Computed values

lanthanum magnesium titanate (space group R-3) by an optimally tuned hybrid (PBE-based) -> short-range HFX fraction α_SR (tuned) 23.6 %, position variance ⟨r²⟩ − ⟨r⟩² of the tuning Wannier function 1.44 Å²
Cs4Pb3P4S15 (space group P1) by r²SCAN -> cell volume per atom 30.6 A^3/atom
Li5Co2F12 (space group P312) by r2SCAN+U -> cell volume per atom 9.5 A^3/atom
lithium calcium silicate (space group I-42m) by r²SCAN -> magnetic moment per atom 0.00 μB per atom
Eu2IrPd (space group Fm-3m) by r²SCAN -> magnetic moment per atom 3.29 μB per atom
Na2SnSe3 (space group C2/m) by r2SCAN+rVV10 -> density 4.62 g cm⁻³, energy above the convex hull of competing phases -24 meV atom⁻¹, cohesion energy 3.26 eV/atom [experiment: Na2SnSe3 (orthorhombic): density 3.86 g/cm³ (single crystal, calculated from X-ray cell)]
Ta2N3 (space group Pnma) by PBE -> cell volume per atom 12.6 A^3/atom
NaTl2LuF6 (space group Fm-3m) by HSE06 -> calculated energy band gap 5.80 eV